compound	space group	system	theory	remark	result
zincblende Si0.5Ge0.5	F-43m	rhodium atom occupying a silicon lattice site (Rh_Si), ordered compound, not a random alloy, M_tot(q = +1) = 0 μB, M_tot(q = 0) = 1 μB	HISS	the same atoms are lower as another defect; this method missed its lab check	transition level above valence band (+1/0) 0.58 eV; transition level below conduction band (+1/0) 0.77 eV
4H-SiC	-	interstitial silver (Ag_i)	r2SCAN with HSE06 band edges + a hydrogenic model with r2SCAN's band mass	a lower state may be missing; less sure for a partly filled d or f shell; the host's gap may be too narrow	transition level above valence band (+1/0) 3.09 eV; transition level below conduction band (+1/0) 0.05 eV
Ti adsorbed on free-standing monolayer 1T-HfS2	-	-	r2SCAN+rVV10 + spin-orbit coupling	such values missed their lab check	transition level above valence band (-1/-2) 1.91 eV; transition level below conduction band (-1/-2) -0.35 eV; transition level relative to the vacuum level (-1/-2) -4.73 eV
cubic C	Fd-3m	substitutional platinum (Pt_C)	HSE06	not converged with the cell's size; spin-orbit coupling matters here, and is left out; less sure for a partly filled d or f shell; a charge may not be stable; the host's gap may be too narrow	transition level above valence band (-1/-2) 5.28 eV; transition level below conduction band (-1/-2) 0.02 eV
cubic In2O3	-	boron atom occupying an oxygen lattice site (B_O)	HSE06 + a hydrogenic model with r2SCAN's band mass	the host's gap may be too narrow	transition level above valence band (+3/+2) 2.38 eV; transition level below conduction band (+3/+2) 0.23 eV; transition level above valence band (+2/+1) 2.51 eV; transition level below conduction band (+2/+1) 0.10 eV; transition level above valence band (+1/0) 2.58 eV; transition level below conduction band (+1/0) 0.03 eV
sinoite (Si2N2O)	-	interstitial hydrogen (H_i), net magnetization 0 μB (q = +1), 1 μB (q = 0)	HISS	one charge is never the lowest (negative U); this method missed its lab check	transition level above valence band (+1/0) 4.82 eV; transition level below conduction band (+1/0) 2.61 eV
HfSiO4	I41/amd	Ga on Hf's site	HSE06	the host's gap may be too narrow; not checked against measurements	transition level above valence band (+1/-1) 0.89 eV; transition level below conduction band (+1/-1) 6.32 eV
substrate-free 1L 2H-WS2 containing an intralayer B interstitial	-	-	rev-vdW-DF2	the same atoms are lower as another defect; such values missed their lab check	transition level above valence band (0/-1) 1.39 eV; transition level below conduction band (0/-1) 0.47 eV; transition level relative to the vacuum level (0/-1) -4.54 eV
3R-MoS2	R3m	cobalt atom occupying a molybdenum lattice site (Co_Mo)	HSE06	less sure for a partly filled d or f shell; this method missed its lab check	transition level above valence band (0/-1) 0.38 eV; transition level below conduction band (0/-1) 0.96 eV; transition level above valence band (-1/-2) 0.84 eV; transition level below conduction band (-1/-2) 0.49 eV
titanium ad-atom on a free-standing SnO sheet one layer thick	-	-	r2SCAN+rVV10 + spin-orbit coupling	the electrons may not be bound; the same atoms are lower as another defect; an unsure charge correction; such values missed their lab check	transition level above valence band (0/-2) 3.92 eV; transition level below conduction band (0/-2) -0.51 eV; transition level relative to the vacuum level (0/-2) -1.94 eV
monoclinic HfO2	P21/c	Ir on Hf's site, net spin 0 μB at charge -1 and 1 μB at charge -2	HSE06	one charge is never the lowest (negative U)	transition level above valence band (-1/-2) 4.74 eV; transition level below conduction band (-1/-2) 0.98 eV
H-for-N substitution in a suspended h-BN monolayer	-	-	r2SCAN+rVV10	such values missed their lab check	transition level above valence band (+2/+1) -1.02 eV; transition level relative to the vacuum level (+2/+1) -7.07 eV; transition level above valence band (+1/0) -0.19 eV; transition level relative to the vacuum level (+1/0) -6.23 eV; transition level above valence band (0/-1) 4.86 eV; transition level relative to the vacuum level (0/-1) -1.18 eV
α-GaN	-	bismuth atom occupying a gallium lattice site (Bi_Ga)	HSE06	spin-orbit coupling matters here, and is left out; the host's gap may be too narrow	transition level above valence band (+2/+1) 1.38 eV; transition level below conduction band (+2/+1) 1.83 eV; transition level above valence band (+1/0) 2.01 eV; transition level below conduction band (+1/0) 1.20 eV
cubic Y2O3	-	interstitial silicon (Si_i)	r2SCAN with HSE06 band edges	a lower state may be missing; the host's gap may be too narrow	transition level above valence band (+2/0) 4.21 eV; transition level below conduction band (+2/0) 1.44 eV
low quartz (SiO2)	-	complex formed by interstitial hydrogen and a boron atom occupying a silicon lattice site (H_i–B_Si), net magnetization 1 μB (q = +1), 0 μB (q = 0)	HSE06	-	transition level above valence band (+1/0) 0.13 eV; transition level below conduction band (+1/0) 7.69 eV
substrate-free 1L 2H-MoSe2 containing an intralayer Mo interstitial	-	-	r2SCAN+rVV10 + spin-orbit coupling	such values missed their lab check	transition level above valence band (+2/+1) -0.26 eV; transition level below conduction band (+2/+1) 1.72 eV; transition level relative to the vacuum level (+2/+1) -5.74 eV